Simulation summary

dimerized Si(100) (2×1) fully covered by OH/H pairs, one per dimer, with the OH groups in line along one side of the row, F atom (in F4S, which has no bond to the surface; bonded to S; accepting an H bond from O; one of 2 alike) of reacted SF6 (split into F4S (with no bond to the surface) and 2 × F (on Si)), adsorption density 0.85 nm⁻² | r2SCAN+rVV10 (remark: other products may be lower) | bond length F-S: 1.77 Å | hydrogen-bond length from H to its acceptor (accepted from O): 1.77 Å | height above the adsorbate-free surface's top heavy atom: 0.5 Å